Calculated properties

ordered Mg0.4Cd0.6S0.2Te0.8 (#8), -1.6% uniaxial strain along [010] | DFT (LDA) | calculated band gap: 0.91 eV
Ba2TiVO6 (#123), +1% uniaxial strain along [001] | DFT (r2SCAN) | average volume per atom: 12.5 Å^3/atom
Sc2GaN3 (P-3m1) | DFT-PBEsol | calculated minimum direct energy gap: 1.933 eV
RbOH (#63), +3% shear strain between [010] and [001] | DFT (LDA) | electron effective mass: 0.39 m_e
GeHf3O8 (#10) | DFT (r2SCAN) | calculated minimum direct energy gap: 3.082 eV
ordered Ta0.25Nb0.75P (#5), +3% biaxial strain in the (001) plane | r2SCAN+D3(BJ)-ATM | calculated band gap: 0.00 eV
ZnSiN2 (#160), -1.6% biaxial strain in the (0001) plane | HSE06@PBE | calculated minimum direct energy gap: 2.332 eV
TiW (#65), -1% biaxial strain in the (001) plane | EAM (force field) | E(ε) − E(0): 4.079 meV per atom | avg. in-plane stress (+ = tension): -3.959 GPa
CdGeO3 (#167) | DFT-PBEsol | unit-cell parameter a: 5.279 Å | unit cell dimension c: 12.93 Å | crystal density: 7.440 g/cc | mean NN distance: 1.974 Å | shortest bond length from O to its first coordination sphere: 1.921 Å | maximum first-shell O–neighbour separation r_max: 1.921 Å; vs expt.: CdGeO3 (diopside type, C2/c): density = 5.7 g/cm³ (direct density measurement)
AuNiO2 (P-4m2), +3.6% uniaxial strain along [110], other dimensions held | DFT-PBEsol | electronic density of states near the Fermi level (within about 0.2 eV): 0.679 states/eV per atom | E(ε) − E(0): 7.433 meV per atom | σ_uniaxial (tensile > 0): 5.732 GPa
YbCrMnBi2 (P3m1), +3% biaxial strain in the (0001) plane | PET-OMat-S (machine-learned potential) (remark: doubtful: it relaxed to a cell whose proportions differ from the given one's by over 8%) | average volume per atom: 26.6 Å^3/atom
Ti6PtPd (P4/mmm) | DFT-PBEsol (remark: doubtful: it includes the strain energy of another functional's geometry) | ΔHf: -0.35 eV atom⁻¹
ordered Cd0.5Zn0.5S (#115) | DFT-PBE | calculated minimum direct energy gap: 1.364 eV
PtNi4 (#166), -2% biaxial strain in the (0001) plane | DFT-PBE | calculated band gap: 0.00 eV
HfSiC2 (#186) | hybrid DFT (HSE06) | calculated band gap: 1.66 eV
TaNb2P3 (#43), +0.75% biaxial strain in the (001) plane | DFT-PBEsol | maximum first-shell P–neighbour separation r_max: 2.536 Å | lattice strain Δd/d0 of the (001) planes: -0.742 %
TiNbN2 (#187) | MACE-MPA-0 (machine-learned potential) | average volume per atom: 10.4 Å^3/atom
TaMoCo3Ni3 (Pm), -2.25% biaxial strain in the (001) plane | DFT-PBE | E(ε) − E(0): 17.81 meV per atom | avg. in-plane stress (+ = tension): -10.86 GPa
TaNiGa2 (#139) | DFT-PBEsol | unit-cell parameter a: 3.808 Å | unit cell dimension c: 7.999 Å | crystal density: 10.86 g/cc | mean NN distance: 2.692 Å
alpha-SnSe, -1.6% biaxial strain in the (100) plane | DFT (LDA) (remark: without LO-TO splitting) | maximum zone-center phonon frequency (no LO-TO splitting): 179 1/cm
TaVO5 (#11), at 4.5 GPa | DFT-PBEsol | orientationally averaged effective hole mass (harmonic average): 2.487 m_e
GeO (#36), at 2 GPa | GLLB-SC | electron effective mass: 0.38 m_e
SnHgSeTe, 2D slab, +0.75% biaxial strain in its plane | DFT-PBE (remark: doubtful) | valence band maximum below the vacuum level: 4.70 eV
B4N3P (#187) | r2SCAN+D3(BJ) | ΔHf: -0.36 eV atom⁻¹
InGaP2 (P3m1), +1.6% biaxial strain in the (0001) plane | PET-OMat-S (machine-learned potential) | frequency of the lowest Γ-point optical mode (negative values denote imaginary frequencies): 61.88 1/cm
anti-CdCl2-type Cs2O, +2% biaxial strain in the (0001) plane | DFT-PBEsol | εs: 11.8
ZrSiC2 (P3m1), +3% uniaxial strain along [1-100] | DFT-PBE | unit-cell parameter a: 3.412 Å | unit cell dimension c: 11.05 Å | crystal density: 4.352 g/cc | mean NN distance: 1.991 Å | shortest bond length from Si to its first coordination sphere: 1.856 Å | maximum first-shell Si–neighbour separation r_max: 2.070 Å
LuIn3 (#221) | DFT-PBEsol (remark: doubtful) | Fermi-surface average of vF: 7.280 10⁵ m/s
SrMgSe2 (R-3m), +0.75% biaxial strain in the (0001) plane | HSE06@PBE | calculated band gap: 3.20 eV
Mg3ZnO4 (P4/mmm) | rigid-ion Morse (force field) | energy difference ΔE with respect to the Pmmm phase: 0.49 meV per atom
LaYO3 (#156), -2.4% biaxial strain in the (11-20) plane | CHGNet 0.3.0+D3(BJ) (machine-learned potential) | average volume per atom: 14.7 Å^3/atom
Cr6CdGe (#200), +1.6% biaxial strain in the (001) plane | MACE-MPA-0 (machine-learned potential) | E(ε) − E(0): 5.391 meV per atom | avg. in-plane stress (+ = tension): 4.060 GPa